Relaxed structures from a DFT study of C on N's site next to Si on B's site in BN (F-43m)

They can include metastable forms, forms that only their symmetry keeps from distorting, and reference structures, such as a clean host or a free molecule. Many lattices were held, and may come from another functional. Learned potentials proposed many of the starting structures, and made any amorphous part.

A supercell with the defect (107 B, 1 C, 107 N and 1 Si atoms, charge +1, net moment 1 μB), relaxed in HSE06:
216
Lattice="0 10.8294 0 -10.8294 0 0 0 0 10.8294" pbc="T T T"
B -7.214 0.011 0.004
B -3.609 0.003 0.003
B -0.006 0.007 0.005
B -9.025 1.804 0.004
B -5.411 1.805 0.004
B -1.808 1.804 0.003
B -7.216 3.598 0.014
B -3.61 3.606 0.005
B -0.005 3.598 0.005
B -9.022 5.372 0.041
B -5.402 5.411 0.014
B -1.816 5.409 0.005
B -7.177 7.217 0.041
B -3.609 7.22 0.004
B -0.037 7.222 0.036
B -5.403 9.03 0.005
B -1.812 9.031 0.006
B -9.027 9.06 0.035
N -9.928 0.902 0.904
N -6.314 0.904 0.905
N -2.707 0.902 0.904
N -8.121 2.7 0.91
N -4.511 2.706 0.905
N -0.905 2.703 0.905
N -9.93 4.495 0.92
N -6.313 4.509 0.909
N -2.709 4.509 0.906
N -8.12 6.315 0.909
N -4.505 6.317 0.91
N -0.916 6.314 0.916
N -9.927 8.122 0.904
N -6.3 8.125 0.92
N -2.707 8.124 0.904
N -8.119 9.94 0.915
N -4.509 9.93 0.905
N -0.903 9.928 0.903
B -9.026 0.009 1.814
B -5.413 0.003 1.807
B -1.808 0.003 1.808
B -7.218 1.804 1.81
B -3.61 1.806 1.808
B -0.003 1.804 1.808
B -9.025 3.598 1.817
B -5.412 3.608 1.81
B -1.808 3.608 1.808
B -7.213 5.409 1.815
B -3.609 5.414 1.81
B -0.005 5.409 1.816
B -9.023 7.219 1.814
B -5.403 7.22 1.816
B -1.814 7.222 1.814
B -7.214 9.029 1.816
B -3.609 9.028 1.808
B -0.006 9.031 1.812
N -8.121 0.905 2.71
N -4.511 0.903 2.708
N -0.904 0.902 2.707
N -9.929 2.703 2.711
N -6.315 2.706 2.709
N -2.708 2.706 2.708
N -8.122 4.51 2.711
N -4.511 4.511 2.709
N -0.906 4.509 2.709
N -9.928 6.316 2.708
N -6.314 6.317 2.71
N -2.71 6.317 2.709
N -8.121 8.124 2.708
N -4.507 8.125 2.71
N -0.904 8.124 2.707
N -9.928 9.929 2.707
N -6.314 9.931 2.709
N -2.707 9.929 2.707
B -7.218 0.005 3.609
B -3.61 0.003 3.61
B -0.003 0.004 3.609
B -9.028 1.805 3.609
B -5.414 1.806 3.611
B -1.808 1.806 3.61
B -7.219 3.607 3.61
B -3.611 3.61 3.611
B -0.005 3.606 3.61
B -9.025 5.412 3.611
B -5.411 5.414 3.61
B -1.81 5.414 3.608
B -7.216 7.221 3.611
B -3.608 7.223 3.608
B -0.004 7.22 3.609
B -9.025 9.029 3.609
B -5.411 9.03 3.609
B -1.808 9.028 3.609
N -9.929 0.906 4.508
N -6.316 0.905 4.511
N -2.708 0.903 4.511
N -8.121 2.704 4.508
N -4.512 2.707 4.511
N -0.905 2.706 4.511
N -9.931 4.509 4.508
N -6.314 4.509 4.508
N -2.709 4.511 4.51
N -8.122 6.318 4.512
N -4.507 6.317 4.506
N -0.911 6.317 4.505
N -9.929 8.125 4.508
N -6.313 8.127 4.507
N -2.71 8.125 4.507
N -8.121 9.935 4.505
N -4.511 9.93 4.511
N -0.905 9.93 4.508
B -9.025 0.012 5.403
B -5.412 0.005 5.412
B -1.808 0.003 5.412
B -7.219 1.806 5.412
B -3.611 1.806 5.414
B -0.004 1.805 5.411
B -9.033 3.6 5.404
B -5.414 3.61 5.414
B -1.81 3.607 5.412
B -7.217 5.414 5.408
B -3.61 5.414 5.411
B -0.014 5.411 5.401
B -9.026 7.222 5.407
B -5.402 7.228 5.402
B -1.817 7.221 5.403
B -7.216 9.038 5.402
B -3.609 9.03 5.411
B -0.005 9.03 5.403
N -8.121 0.906 6.314
N -4.511 0.905 6.315
N -0.906 0.904 6.314
N -9.931 2.704 6.314
N -6.314 2.705 6.314
N -2.709 2.706 6.315
N -8.115 4.489 6.292
N -4.508 4.509 6.313
N -0.91 4.509 6.313
N -9.948 6.314 6.296
N -6.29 6.312 6.29
N -2.711 6.317 6.314
N -8.118 8.142 6.296
N -4.507 8.127 6.313
N -0.92 8.126 6.3
N -9.93 9.944 6.3
N -6.313 9.934 6.313
N -2.709 9.931 6.314
B -7.213 0.01 7.213
B -3.609 0.005 7.218
B -0.004 0.011 7.214
B -9.025 1.807 7.217
B -5.412 1.806 7.219
B -1.81 1.804 7.218
B -7.218 3.605 7.218
B -3.61 3.607 7.218
B -0.014 3.597 7.216
B -9.063 5.385 7.189
B -5.407 5.413 7.217
B -1.815 5.409 7.213
B -3.611 7.221 7.216
B -0.042 7.217 7.177
B -7.187 7.254 7.187
B -5.402 9.038 7.215
B -1.816 9.03 7.214
B -9.021 9.064 7.176
C -8.006 6.202 8.006
N -9.994 8.188 8.047
N -9.928 0.904 8.121
N -6.314 0.906 8.121
N -2.71 0.905 8.121
N -8.122 2.708 8.122
N -4.508 2.703 8.121
N -0.91 2.7 8.121
N -9.948 4.492 8.119
N -6.292 4.488 8.115
N -2.711 4.509 8.121
N -4.511 6.317 8.122
N -0.909 6.315 8.119
N -6.296 8.142 8.118
N -2.709 8.124 8.121
N -8.119 9.933 8.119
N -4.505 9.935 8.121
N -0.915 9.94 8.119
B -9.023 0.009 9.023
B -5.403 0.012 9.024
B -1.814 0.009 9.026
B -7.217 1.807 9.025
B -3.609 1.804 9.028
B -0.004 1.804 9.025
B -9.027 3.603 9.026
B -5.403 3.6 9.033
B -1.817 3.598 9.025
B -3.611 5.412 9.025
B -0.042 5.372 9.022
Si -9.009 7.202 9.008
B -5.407 7.222 9.026
B -1.815 7.219 9.023
B -3.609 9.029 9.025
B -7.177 9.064 9.02
B -0.036 9.06 9.027
B -7.188 5.385 9.062
N -8.121 0.904 9.928
N -4.508 0.906 9.929
N -0.904 0.902 9.928
N -9.929 2.704 9.929
N -6.314 2.704 9.931
N -2.711 2.703 9.929
N -8.119 4.492 9.947
N -4.508 4.509 9.931
N -0.921 4.495 9.93
N -6.296 6.314 9.947
N -2.709 6.316 9.928
N -4.508 8.125 9.929
N -0.905 8.122 9.927
N -9.927 9.929 9.926
N -6.3 9.944 9.929
N -2.707 9.929 9.928
N -9.995 6.242 9.995
N -8.048 8.188 9.993
